Calculated properties

* Zr3ScN4 (space group No. 221): r2SCAN, at 300 K with vibrations equilibrium volume at 300 K (r2SCAN + phonons) 11.99 A^3/atom
* MoZn7 (space group Fm-3m): r2SCAN, at 300 K with vibrations equilibrium volume at 300 K (r2SCAN + phonons) 14.50 A^3/atom
* stannite CdCu2SiTe4 (space group No. 121): r2SCAN+rVV10, at 300 K with vibrations equilibrium volume at 300 K (r2SCAN + phonons) 27.81 A^3/atom
* BaGdZn2Ge2 (space group P63/mmc): r2SCAN, at 300 K with vibrations equilibrium volume at 300 K (r2SCAN + phonons) 24.27 A^3/atom